First-principles data

* substitutional Ag at the Ni site of the Σ5 (310)[001] symmetric tilt grain boundary in CsCl-type NiAl, solute replacing Ni at 2.0 Å from the GB plane, coverage of 1 atom per 0.78 nm²: r²SCAN (remark: not checked against measurements) segregation energy from a substitutional site in bulk NiAl (negative if bound) -0.35 eV
* Ni substitution for Al at the coincidence-lattice interface between NiAl(110) and O-terminated α-quartz SiO2(0001), 1 antisite/1.74 nm², 15:8 surface-cell match, twist angle 30°, strain in SiO2 of 2.9% and 0.8%: PBEsol (remark: not checked against measurements; an idealized interface, with no sites tried inside the SiO2; the partner has distorted) segregation energy from a substitutional site in bulk NiAl (negative if bound) (most stable site) -0.31 eV
* Si substituting for Al at the coincidence interface of NiAl(110) with Ru(0001), substituting on the most compressed Al site, one solute atom per 0.93 nm², matched at 8:15 surface cells, rotated by 30°, Ru strained by -0.2% and -2.2%: r²SCAN (remark: not checked against measurements; an idealized interface, with no sites tried inside the Ru) segregation energy from a substitutional site in bulk NiAl (negative if bound) -0.19 eV
* Ni substituting for Al at the coincidence interface of NiAl(110) with two sheets of graphene, one antisite atom per 1.04 nm², matched at 9:20 surface cells, rotated by 30°, graphene strained by 0.8% and -1.2%: r²SCAN+rVV10 (remark: not checked against measurements; an idealized interface, with no sites tried inside the graphene) segregation energy from a substitutional site in bulk NiAl (negative if bound) (most stable site) 0.06 eV
* S substituting for Ni at the coincidence interface of NiAl(110) with Si-terminated 3C-SiC(111), solute replacing Ni, d = 0.6 Å from the interface plane, solute density 1/1.16 nm⁻², coincidence cell 10:14, twist 10.9°, ε(SiC) = 1.4%, -0.6%: r²SCAN (remark: not checked against measurements; an idealized interface, with no sites tried inside the SiC; the solute relaxes over 1 Å off that site) segregation energy from a substitutional site in bulk NiAl (negative if bound) -1.85 eV